Simulation summary

amorphous In-Ga-Zn oxide (In:Ga:Zn = 3:2:1), Zn atom (neighbours O at 1.83, 1.91 and 2.05 Å; nearest metal Ga at 3.13 Å; 2.4 Å from the defect) at an O vacancy (charge +2; the missing O was bonded to 2 In, 1 Ga and 1 Zn; nearest metals In at 2.3 Å, In at 2.3 Å, Ga at 2.3 Å, Zn at 2.4 Å and Ga at 3.6 Å) by r2SCAN meta-GGA (remark: such values missed their lab check; a learned potential made the glass; includes a lasting rearrangement of the glass; the sign means little, as η is near 1) => ⁶⁷Zn quadrupolar coupling constant C_Q 48.4 MHz, quadrupolar asymmetry 0.87
Mo(NH₃)(PF₃)₄* decomposition to Mo(NH₂)(PF₃)₄* + H* over Mo/N-terminated β-Mo₂N(001) by harmonic transition-state theory on RPBE//rev-vdW-DF2 => 200 °C forward rate constant, log10(k/s⁻¹) 3.0, 300 °C forward rate constant, log10(k/s⁻¹) 4.6, 400 °C forward rate constant, log10(k/s⁻¹) 5.8, log10 kb (s⁻¹ per site, unit coverages) at 300 °C -4.5
wurtzite AlN (P63mc), Mg on Al's site next to interstitial H, charge +1, spin 1/2, about Cs symmetry, nucleus: Al with 4 N at 1.89 Å, 2.9 Å from the atom with the most spin by r2SCAN on HSE06 geometries => ²⁷Al quadrupolar coupling constant 1.19 MHz, Voronoi spin population of the atom -0.004 electrons
VN (P-6m2), Bi on N's site, rich limits set by the pure elements or spontaneous vacancies, ignoring other compounds by RPBE on r2SCAN geometries (remark: not checked against measurements) => defect formation energy of dissolved Bi, V-rich chemical potentials, bulk Bi reference 11.11 eV, defect formation energy of dissolved Bi, N-rich chemical potentials, bulk Bi reference 13.06 eV
amorphous SiO₂ surface with 4.1 OH groups per nm², band of the Si-O stretch of O bonded to Hf and Si (mixed with the Si-O stretch of OH bonded to Si; the higher in wavenumber of 2 such; one mode per cell) at the reacting site after the step O-H* + O-Hf(C5H5)(NMe2)2* → (O)2Hf(C5H5)(NMe2)* + HNMe2 (earlier: HfCp(NMe2)3 binds at O-H and loses NMe2 as HNMe2), 1.5 nm² supercell by r2SCAN+rVV10 (remark: not checked against measurements; one small patch, and a learned potential made the glass; the product may have lower forms) => infrared intensity per cell for polarization perpendicular to the surface 440 km/mol
polar orthorhombic (Pca21) Hf0.5Zr0.5O2 with Tb on 18.8% of the cation sites and compensating vacancies on 4.69% of the O sites, stress-free, one quasi-random Hf13Zr13Tb6O61 cell, single domain, axis 1 the long one and 3 along the polarization as counted from fluorite by r2SCAN+rVV10 (remark: not checked against measurements; the polar phase is strongly distorted; a more distorted form of the stress-free polar phase is lower) => elastic stiffness constant C44 54 GPa, elastic stiffness constant C55 66 GPa, elastic stiffness constant C66 79 GPa
bare β-Si3N4(0001), C atom (bonded to 3 H and C; 4.3 Å above the adsorbate-free surface's top heavy atom; one of 2 alike) of intact adsorbed SiH3(NiPr2), coverage 0.67 per nm² by r2SCAN ΔSCF on r2SCAN+rVV10 geometries (remark: its lab check passed, but had no case like this; the surface is metastable, as it has a lower form; at best metastable, as a reacted form is lower) => BE(C 1s) relative to E_vac of the surface prior to adsorption (single-line experimental calibration) 291.21 eV
zinc-blende CdTe (F-43m), hydrogen-silver pair (Hᵢ–Ag_Cd), in the q = 0 charge state by r2SCAN meta-GGA (remark: such values missed their lab check, which had only other elements) => initial-state Te 3d core-level binding energy shift relative to the pristine crystal for an atom 2.7 Å from the defect center 0.66 eV, Te 3d binding-energy shift from the defect-free crystal in the initial-state approximation (average of 3 atoms 3.0 Å from the defect center) -0.15 eV, Cd 3d binding-energy shift from the defect-free crystal in the initial-state approximation (average of 3 atoms 4.4 Å from the defect center) 0.14 eV, Cd 3d binding-energy shift from the defect-free crystal in the initial-state approximation (average of 4 atoms 4.7 Å from the defect center) -0.05 eV, Cd 3d binding-energy shift from the defect-free crystal in the initial-state approximation (average of 3 atoms 5.0 Å from the defect center) -0.08 eV
reaction Ru(chd)(CO)3(g) + Al(C2H5)3(g) → RuAl(s) + chd(g) + 3 C2H4(g) + 3 CO(g) + 3/2 H2(g), chd: 1,3-cyclohexadiene by RPBE//rev-vdW-DF2 (remark: this method missed its lab check, putting depositions too far uphill) => reaction energy (electronic) 3.48 eV, free energy change of the reaction at 200 °C, 1 bar of each gas -1.36 eV, free energy change of the reaction at 300 °C, 1 bar of each gas -2.23 eV, free energy change of the reaction at 400 °C, 1 bar of each gas -3.10 eV
reaction Ir(MeCp)(cod)* → Ir(cyclo[CCH2CH2CHCHCH2CH2CH])(MeCp)* + H* on Ir(111) precovered with 3.7 N per nm², 1.61 nm² cell, cod: 1,5-cyclooctadiene by optB88-vdW//rev-vdW-DF2 (remark: the same calculation in rev-vdW-DF2 missed its lab check on clean surfaces' barriers; the clean surface's cell may differ in width; the clean surface's value is doubtful) => ETS(covered) − ETS(clean), both relative to the gas phase 0.04 eV
clean (110) surface of molybdenum, Al atom (bonded to 3 H and N, and to 3 Mo of the surface) of intact adsorbed AlH3(NMe3), 0.89 nm⁻² coverage by RPBE ΔSCF on r2SCAN+rVV10 geometries (remark: not checked against measurements; at best metastable, as a reacted form is lower) => core-level Al 2p3/2 binding-energy shift (relative to Al bonded to 3 H and N in gaseous AlH3(NMe3), after adding the adsorbate-free surface's work function) -0.76 eV
polar orthorhombic (Pca21) Hf0.5Zr0.5O2 with Lu on 6.25% of the cation sites and compensating vacancies on 1.56% of the O sites, (001) film at 0% biaxial strain, one quasi-random Hf15Zr15Lu2O63 cell, uniform polarization reversal with the polar and spacer layers swapping roles by DFT-LDA (remark: not checked against measurements) => ΔEsw (switching barrier) 48.1 meV per formula unit, energy difference between the reversed and initial states at fixed dopant positions 15.9 meV per formula unit, ferroelectric polarization Ps along c, half of the total reversal 2P_s 51.8 μC cm⁻²
CH₃CH₂I* → C₂H₅* + I* on Rh(111) with 2.5 Me-amd per nm², 1.57 nm² cell, Me-amd: N,N'-dimethylacetamidinate by r2SCAN+rVV10//rev-vdW-DF2 (remark: the same calculation in rev-vdW-DF2 missed its lab check on clean surfaces' barriers; any barrier to entering the layer is left out; the slab's lower magnetic state isn't used) => apparent activation energy relative to the gas-phase reactant -0.94 eV
clean (001) face of HfO₂ in the monoclinic phase, O atom (bonded to H and O, and to Hf of the surface) of intact adsorbed H2O2, 0.95 nm⁻² coverage by r2SCAN+rVV10 (remark: the surface is metastable, as it has a lower form; at best metastable, as a reacted form is lower; a bond of the surface opens) => d(O–H) 0.97 angstrom, d(O–O) 1.45 angstrom, O–Hf(surf) bond length 2.19 angstrom, z − z(top heavy atom of the adsorbate-free surface) 1.1 angstrom
perovskite SrZrO3 with 1 Zn for Zr and 1 O vacancy in 8 formula units, lowest arrangement found, stress-free, space group P1, pseudocubic axes a ≤ b ≤ c, single domain at 0 K and fixed strain by DFT (PBEsol) (remark: not checked against measurements; the cell is polar, so this may be a frozen ferroelectric's response) => ΔD/(ε0 ΔE) along a between E = ±1 MV/cm 34.8, induced polarization along the a axis at 1 MV/cm for the stiffer field polarity 2.99 μC cm⁻², energy-storage density W at E = 1 MV/cm (E ∥ a, stiffer sense) 1.49 J/cm³, field-induced polarization along a at 1 MV/cm (softer sense) 3.00 μC cm⁻², energy stored per unit volume at 1 MV/cm along a, in the more easily polarised sense 1.49 J/cm³
amorphous InGaZnO₄ surface with 6.9 OH groups per nm², band of the Si-O stretch of O bonded to Ga and Si (mixed with the Ga-O stretch of O bonded to Ga and Si; one mode per cell) at the reacting site before the step O-H* + O-SiMe2(NMe2)* → (O)2SiMe2* + HNMe2 (earlier: SiMe2(NMe2)2 binds at O-H and loses NMe2 as HNMe2), 1.2 nm² supercell by rev-vdW-DF2 (remark: one small patch, and a learned potential made the glass) => average interatomic distance in the bonds that stretch 1.639 angstrom
Si-N bond breaking by acid hydrolysis (H₃O⁺ in water, Si3N4 cluster model Si(OH)₃-NHSiH₃), 4 additional explicit water molecules, 1 M etchant, associative mechanism by LC-ωPBE-D3(BJ)/SMD//B3LYP-D4 (remark: this method missed its lab check; in ωB97M-V/SMD it lies below a neighboring minimum, so is no barrier from that side) => free energy of the hydrogen-transfer transition state TS2 with respect to the isolated reactants at 25 °C 20.0 kJ mol⁻¹
SiH₂Cl₂ on silicon-terminated CoSi₂(111) with a pre-existing 1,4-diisopropyl-1,4-diazabutadiene (iPr-DAD) coverage of 0.7 per nm², 1.49 nm² cell, iPr-dad: 1,4-diisopropyl-1,4-diazabutadiene by rev-vdW-DF2 => r(Cl–Si) within the adsorbate 2.06 angstrom, r(Si–H) within the adsorbate 1.48 angstrom
interstitial hydrogen near the interface between Si₃N₄ and Si(111), within amorphous Si₃N₄, 3.1 Å off interface 2, attached to 2 Si in charge state q = +1, to 1 Si in charge state q = -1 by HSE06 hybrid DFT (remark: one site in one model; includes a wider rearrangement of the stack; the H stays a proton, with its electrons on the stack's own atoms; not converged with the cell's size; its depth differs with its charge; this method missed its lab check) => spacing of the (q/q−1) and (q+1/q) charge transition levels, U_eff = ε(q/q−1) − ε(q+1/q), at q = 0 -0.78 eV
hydroxylated β-Ga2O3(010), with 5.8 terminal OH and 5.8 bridging OH per nm², reaction OH* + H2S → SH* + H2O (surface group's replacement), 1.37 nm² cell by transition-state theory on ωB97M-V//r2SCAN+rVV10 (remark: not checked against measurements; the barrier may be largely the molecule's release from another site) => base-10 logarithm of the rate constant (s⁻¹) at 300 °C, with the adsorbed state as the initial state 9.0, base-10 logarithm of the rate constant (s⁻¹) at 400 °C, with the adsorbed state as the initial state 9.6
a-In-Zn-O (cation ratio In:Zn = 1:2), O atom (bonded to 2 In and 1 Zn; to 3 In and 2 Zn without the defect; 3.47 Å from the defect) at an O vacancy holding one H (charge +1; as H on metal; the missing O was bonded to 3 In and 2 Zn; nearest metals Zn at 1.9 Å, In at 2.1 Å, In at 2.5 Å, In at 2.7 Å and Zn at 2.7 Å) by HSE06 on r2SCAN geometries (remark: such values missed their lab check; a learned potential made the glass) => ¹⁷O quadrupolar coupling constant C_Q 2.57 MHz
intact Al–O bond close to the Al₂O₃/Ge(001) interface, 0.9 Å into the amorphous Al2O3 from interface 1, the upper (001) face of Ge against Al2O3, total charge 0, reaction: Al-O + H2O → Al-OH + H-O by r2SCAN meta-GGA (remark: one path at one site in one model; an end point may not be fully relaxed; the end is hardly a minimum; the path dips below its start; not checked against measurements) => EFS − EIS 0.53 eV
a-CaMgSi₂O₆, reaction Si-O + NH3 → Si-NH2 + H-O of one molecule with one Si-O bond, mean value for 3 representative bonds by PBE0-D3(BJ) on r2SCAN+rVV10 geometries (remark: barely checked against measurements; a learned potential made the glass; probably about 0.2 eV too low, to judge by coupled cluster on molecules; the search is unsure in glasses with a metal; at some sites it includes a lasting rearrangement of the glass) => reaction barrier measured from the free molecule and the empty glass 2.03 eV
reaction NbBr₅(g) + SiHCl₃(g) → Nb(SiCl₃)Br₄(g) + HBr(g) by transition-state theory with Eckart tunneling on ωB97M-V//ωB97X-D3(BJ) (remark: not checked against measurements) => common logarithm of the high-pressure limiting rate coefficient in cm³ molecule⁻¹ s⁻¹ at 100 °C -33.1, common logarithm of the high-pressure limiting rate coefficient in cm³ molecule⁻¹ s⁻¹ at 200 °C -29.5, common logarithm of the high-pressure limiting rate coefficient in cm³ molecule⁻¹ s⁻¹ at 300 °C -27.0, common logarithm of the high-pressure limiting rate coefficient in cm³ molecule⁻¹ s⁻¹ at 400 °C -25.3